Calculated properties

[r2SCAN+rVV10 with HSE06 band edges] SrSn (111)/BaSnF6 (11-20) Schottky contact (remark: this method failed a lab check: a barrier's change between two metals on one substrate): electron barrier = 0.172 eV, hole barrier = 7.58 eV
[r2SCAN+rVV10] Sc5Si3C (space group P6_3/mcm, no. 193): formation energy = -0.8 eV per atom
[r2SCAN+rVV10 with HSE06 band edges] CoSi2 (111)/c-BN (110) Schottky contact (remark: this method failed a lab check: a barrier's change between two metals on one substrate): electron barrier = 2.72 eV, hole barrier = 3.07 eV
[r2SCAN+rVV10 with HSE06 band edges] In2Se3-oct on SiH (remark: unreliable, as it has next to no gap): electron barrier from the lower sheet into the upper = -2.58 eV
[HSE06 + SOC] In0.3125Ga0.6875P/ZnSe interface on Ge(110) (remark: this method failed a lab check: barrier for electrons): electron barrier from the first layer into the second = -0.108 eV
[r2SCAN+rVV10] CaSO4 (100) on ZrGeO4 (112), fit 2: work of separation = 1.30 J/m², shortest distance across = 1.98 Å, interface dipole = -1.26 eV
[r2SCAN meta-GGA] α-FeSi2/GaP (001) metal-semiconductor junction: interface energy = 1.36 J/m²
[HSE06 with r2SCAN's spin-orbit shift] MoSTe/PdSe2 van der Waals heterostructure: calculated lower sheet's gap = 2.25 eV, calculated upper sheet's gap = 1.49 eV
[r2SCAN+rVV10 with HSE06 band edges] P-3m1 Er2O2Se(0001) on Fm-3m PbSe(111) (remark: 4f levels left out): valence offset (film less substrate) = -0.756 eV, conduction offset (film less substrate) = 1.91 eV
[r2SCAN+rVV10 with HSE06 band edges] Fd-3m La2Hf2O7(110) on Fm-3m PbSe(110): valence offset (film less substrate) = -2.47 eV, conduction offset (film less substrate) = 3.13 eV
[r2SCAN+rVV10 with HSE06 band edges] Ti (10-11)/perovskite CaSnO3 (010) Schottky contact (remark: this method failed a lab check: a barrier's change between two metals on one substrate): electron barrier = 0.260 eV, hole barrier = 3.95 eV
[r2SCAN meta-GGA] WN (space group Pm-3m, no. 221): shear modulus = 246 GPa, Young's modulus = 604 GPa; vs experiment: WN (phase not stated): Young's modulus = 390 GPa (single crystal)